Computed values

[r2SCAN] Ge₅Sn₄Zr (#160): E_f = 0.1 eV/atom
[PBE] Ag₃Pt (#221): volume per atom = 17 Å^3/atom
[PBEsol] GeN₈Si₅ (#6), +2.4% uniaxial strain along [001]: volume per atom = 11 Å^3/atom
[PBE] AlH₄Tl (#140), +4.5% biaxial strain in the (001) plane: volume per atom = 13 Å^3/atom